Computed values

Formula; Symmetry; System; Functional; Remark; Specific surface energy [J/m²]
(10-10)-oriented Zr₃Ir₂AuAl₃ surface; P-62m; 12.6 Å film; DFT (PBEsol); -; 2.27
(100)-oriented FrK₂NbO₄ surface; I-42m; 6.5 Å film; HISS; doubtful: it includes the strain energy of another functional's geometry; 0.29
(110)-oriented half-Heusler LiGaSi surface; -; 10.3 Å film; DFT (PBEsol); -; 1.06
Mg3Pt7; C2/m; (100) surface, 13.9 Å film; r2SCAN+D3(BJ); -; 2.00